BiHfTe, 2D sheet, two layers, parallel, Te over Hf by HSE06+D3(BJ) (remark: doubtful) -> electron work function 4.65 eV
GaInSSe2, 2D sheet, two layers, turned 180°, Se over In by r2SCAN+D3(BJ) (remark: doubtful: the k-mesh, or the interpolation on it, may be too coarse) -> electron work function 4.00 eV
TaSe2, sheet, two layers, parallel, Se over Se by r2SCAN+D3(BJ) -> electron work function 4.78 eV
InSb2Te4, 2D sheet, two layers, turned 180°, Te over Te by LDA -> electron work function 4.62 eV
Ga2Mn2Se5, 2D sheet, two layers, parallel, Se over Ga by LDA -> electron work function 4.10 eV
STeW, 2D sheet, two layers, turned 180°, S over Te by r2SCAN+D3(BJ) (remark: doubtful) -> electron work function 3.06 eV
PbSe2Zn, 2D sheet, two layers, parallel, Se over Se by rev-vdW-DF2 (remark: doubtful) -> electron work function 2.93 eV
MnSeTe, sheet, two layers, turned 180°, Se over Se by LDA (remark: doubtful) -> electron work function 4.86 eV
GeNi3Te2, 2D sheet, two layers, turned 180°, Te over Te by rVV10 -> electron work function 4.42 eV
AsSe3Sn, 2D sheet by rev-vdW-DF2 -> electron work function 5.35 eV
Mn2SSe2, 2D sheet, two layers, parallel, Se over S by rVV10 -> electron work function 5.42 eV
CSeTa2Te, 2D sheet by r2SCAN+rVV10 (remark: doubtful) -> electron work function 5.11 eV